rhombohedral BaCN2, Al-for-C substitution, 1 in every 12 substituted by AM05 (remark: doubtful: it includes the strain energy of another functional's geometry) → energy of substitution 3.59 eV
D022 NbAl3, Rh-for-Al substitution (site 2 of 2), 1 in every 27 substituted by HSE06 (remark: doubtful: it includes the strain energy of another functional's geometry) → energy of substitution 0.16 eV
YScIn2N4 (#11), Zr-for-Y substitution, 1 in every 4 substituted by PET-OMat-S+D3(BJ) (machine-learned potential) → energy of substitution 0.19 eV
Zr6FeAs2 (#157), Si-for-As substitution, 1 in every 6 substituted by PET-OMAD-S (machine-learned potential) → energy of substitution 0.77 eV
ScCu9Ga2 (#12), Zn-for-Ga substitution, 1 in every 6 substituted by r²SCAN → energy of substitution 0.08 eV
AuCu4Sn3 (#25), Zn-for-Au substitution, 1 in every 4 substituted by PBEsol → energy of substitution -0.04 eV
TiS3 (#11), Pt-for-S substitution (site 1 of 3), 1 in every 24 substituted by PET-OMat-S (machine-learned potential) (remark: doubtful: it includes the strain energy of another functional's geometry) → energy of substitution 1.06 eV
Mg3Pd4Al2 (#164), Ni-for-Pd substitution (8-fold site), 1 in every 16 substituted by PBEsol → energy of substitution 0.93 eV
t-ZrO2, Au-for-Zr substitution, 1 in every 16 substituted by vdW-DF-cx (remark: doubtful: it includes the strain energy of another functional's geometry) → energy of substitution 12.97 eV
Hf2RuRh (#225), Pd-for-Rh substitution, 1 in every 8 substituted by MS-PBEl (remark: doubtful: it includes the strain energy of another functional's geometry) → energy of substitution 0.52 eV
HfNb2C3 (P-3m1), Ta substituting for Nb, 1 in 8 by r²SCAN → energy of substitution -0.15 eV
HfNb2Mo3 (#123), Ti-for-Nb substitution, 1 in every 8 substituted by PBEsol → energy of substitution 0.18 eV
cubic ZrV2O7 (#205), H-for-O substitution (next to 1 V), 1 in every 28 substituted by r²SCAN → energy of substitution 4.14 eV
monoclinic As2Se3, Hg-for-As substitution (site 1 of 2), 1 in every 16 substituted by PET-OMat-S+D3(BJ) (machine-learned potential) → energy of substitution 0.78 eV
Sb3AsS6, I-for-S substitution (site 4 of 6) in a sheet, 1 in every 18 substituted by r²SCAN (remark: doubtful: it relaxed to a cell whose proportions differ from the given one's by over 8%) → energy of substitution 0.44 eV
MgCd2O3 (Cmc21), Ag substituting for Cd, 1 in 12 by LDA (remark: doubtful: it includes the strain energy of another functional's geometry) → energy of substitution 2.94 eV